Computed values

According to r²SCAN+rVV10, SiCl4 on fluorinated monoclinic ZrO2(-111) with 18.0 F/nm² (intact molecule, surface coverage 0.75 nm^-2) (remark: the surface is metastable, as it has a lower form) has a minimum non-bonding separation of adsorbate Cl from surface Zr of 3.76 Å and a largest adsorption-induced change in Si-Cl bond length of 0.019 Å.